HSE12 gives LiMg2NTe (P4/mmm) a volume of 16 Å³/atom.

PBEsol gives Zr2Ta2SiGe (Imma) a volume of 18 Å³/atom.

rev-vdW-DF2 predicts that Ti1 W1 Zn4 (P4/mmm) has a volume of 15 Å³/atom.

HISS+SOC predicts that TaAu5 (C2/m) (at 6 GPa) has a volume of 17 Å³/atom.